monoclinic NiHf intermetallic (P21/m) / r2SCAN meta-GGA / calculated band gap: 0.0 eV
monoclinic AlLaSeS (Pm) / LC-ωPBE+SOC / calculated band gap: 4.8 eV
YSc2Ni3 (P4/mmm) / DFT (PBEsol) / calculated band gap: 0.0 eV
monoclinic Zn2Cd3Se3STe (Cm), [010] axis strained by +2%, remaining dimensions unchanged / HSE06 hybrid DFT / calculated band gap: 1.4 eV
CaBi2ZrO6 (R3) / v2-sregTM / calculated band gap: 3.3 eV
tetragonal magnesium boron nitride (P4/mmm), biaxial ε∥ = -0.8%, (001) plane / mBJ / calculated band gap: 1.3 eV
monoclinic La4N2S3 (C2/c), uniaxial [010] strain of +3% / HSE06 hybrid DFT / calculated band gap: 2.6 eV
trigonal Zn7CaS5Se3 (P3m1) / DFT (PBEsol) / calculated band gap: 1.3 eV